DFT results

Task: estimate the r²SCAN+rVV10 result for the etch step (*Si)2SiF2 + HF(g) + HF(g) → (*Si)SiF3 + *SiH + HF(g) (HF breaking the Si-Si back bond, with a second HF as the proton's relay; once the site has reacted with 1 HF) on Si(100)-(2×1) surface with every surface dimer terminated by one H per atom (1.18 nm² slab cell) (remark: this method missed its lab check on barriers; other bonds change too).
Answer: activation barrier (from the adsorbed state) 1.53 eV, transition-state energy (relative to the separated reactants) 0.82 eV and reverse barrier (from the adsorbed products) 2.35 eV

Task: estimate the HSE06-D3(BJ)//r²SCAN+rVV10 with a ωB97M-V cluster correction result for the etch step (*O)2SiF2 + PF3(g) → (*O)SiF3 + *OPF2 (PF3 breaking the Si-O back bond; once the site has reacted with 1 HF) on α-cristobalite SiO$_{2}$(101) at a single-silanol coverage of 4.9 groups/nm² (A$_{cell}$ = 1.63 nm²) (remark: r2SCAN+rVV10 missed its lab check on barriers).
Answer: activation barrier (from the adsorbed state) 1.97 eV, transition-state energy (relative to the separated reactants) 1.69 eV, reverse barrier 1.26 eV and overall barrier (largest rise from any state to a later one) 1.97 eV